Simulation summary

GGA-PBEsol gives trigonal Zr3CN2 (P-3m1) a density of states N(E) averaged over approximately E_F ± 0.4 eV of 0.269 states/eV per atom.
r²SCAN predicts that a neutral Ti vacancy in C49 TiSi2 (Cmcm) (30-atom cell) has a density of states N(E) averaged over approximately E_F ± 0.4 eV of 0.263 states/eV per atom.
GGA-PBEsol predicts that neutral N in an interstitial position in orthorhombic ThPt2Si2 (Immm) (25-atom supercell at -1.2% (100) epitaxial strain) has a density of states N(E) averaged over approximately E_F ± 0.4 eV of 0.462 states/eV per atom.
GGA-PBEsol gives trigonal TaSi4C5 (P3m1) a density of states N(E) averaged over approximately E_F ± 0.4 eV of 0.221 states/eV per atom.